Simulation summary

| crystal | space group | theory | result |
|---|---|---|---|
| Al4 B3 In1 N8 | #160 | DFT-PBEsol | hole mass (harmonic mean over directions) 0.680 m_e |
| S4 Se6 V5 | #156 | r²SCAN+D3(BJ) | density 5.130 g/cm³; mean distance to the nearest neighbour 2.396 Å; lattice constant a 3.264 Å; lattice constant c 30.05 Å; mean distance from the V site to its 6 nearest neighbours 2.416 Å |